{"formula": "RbRh2As2", "sg": "I4/mmm", "xc": "r2SCAN+rVV10", "V/N [Å3/atom]": 22.1}
{"formula": "hexagonal Hf2W3Fe", "sg": "P6_3/mmc", "xc": "r²SCAN", "formation energy [eV per atom]": -0.09}
{"formula": "monoclinic AcThPSe3", "sg": "P2_1/m", "xc": "HSE06", "calculated minimum direct band gap [eV]": 0.45}
{"formula": "monoclinic Lu4B2O9", "sg": "P2_1/c", "xc": "PBE0", "calculated bandgap [eV]": 7.26}
{"formula": "monoclinic Na2MnRuO4", "sg": "C2/m", "xc": "r2SCAN+U", "V/N [Å3/atom]": 11.1}
{"formula": "orthorhombic barium thorate", "sg": "Pnma", "xc": "HSE06", "calculated minimum direct band gap [eV]": 4.96}
{"formula": "tetragonal Ba2FeWO6", "sg": "P4mm", "xc": "r2SCAN+U", "theoretical density [g/cc]": 7.27, "energy relative to competing phases [meV/atom]": 53}
{"formula": "hexagonal molybdenum trichloride", "sg": "P6_3/mcm", "xc": "r2SCANh", "calculated bandgap [eV]": 3.02}
{"formula": "cubic Nd3Mg", "sg": "Fm-3m", "xc": "PBE", "theoretical density [g/cc]": 5.86, "energy relative to competing phases [meV/atom]": 110, "DOS at the Fermi level [per eV per atom]": 1.82}
{"formula": "monoclinic Cs4Fe3I5O24", "sg": "P2", "xc": "r2SCAN+U", "remark": "the magnetic order is undecided", "magnetic moment per atom [Bohr magnetons per atom]": 0.00}
{"formula": "triclinic BiAu3I4Br2", "sg": "P-1", "xc": "HSE06", "calculated minimum direct band gap [eV]": 1.67}
{"formula": "monoclinic SiBr2Cl", "sg": "C2/m", "xc": "r2SCAN+D4", "magnetic moment per atom [Bohr magnetons per atom]": 0.00}